Simulation summary

crystal  symmetry  theory  E_form [eV atom⁻¹]
NbIr2BiS8  #31  PET-MAD-S 1.6+D3(BJ) (machine-learned potential)  -0.65